Simulation summary

formula & space group & system & theory & remark & overall energy of reaction per atom etched [eV] \\
\hline
pristine bixbyite In2O3(111) surface & - & reaction In* + 3 Htfac(g) → In vacancy holding 3 H + In(tfac)3(g) (tfac = trifluoroacetylacetonate) at a top In atom (originally bonded to 5 O), 1.78 nm² surface cell & r2SCAN+rVV10 & this method missed its lab check on which materials etch & -1.27 \\
solid LaF3 & P-3c1 & etch reaction LaF3(s) + Hdmae(g) → LaF2(dmae)(g) + HF(g) (dmae = 2-dimethylaminoethoxide) & RPBE//r2SCAN+rVV10 & only r2SCAN+rVV10 has a lab check's verdict & 2.75 \\